Calculated properties

Formula  System  Method  Remark  ¹⁸¹Ta anisotropic hyperfine parameter b (A∥ = a + 2b) [MHz]
ferroelectric orthorhombic HfO<sub>2</sub>  Sc<sub>Hf</sub>–Ta<sub>Hf</sub> pair, charge +1, spin 1/2, about C1 symmetry, nucleus: Ta with 7 O at 1.89 to 2.21 Å, part of the defect, 3.48 Å from the atom with the most spin  PBEsol on HSE06 geometries  transition-metal guests' couplings missed their lab check; the electron may be partly the host's own; the isotropic part lacks core polarization  0.13